First-principles data

cubic copper(III) fluoride (CuF3) (No. 204), cadmium-on-copper substitution, on 1 of 8 sublattice sites by HSE06 hybrid DFT (remark: doubtful: the cells may differ in a second way, such as a distortion that only some of them made, so their differences needn't come from the stated change) -> density of states within about 0.4 eV of the Fermi level 0.165 states/eV per atom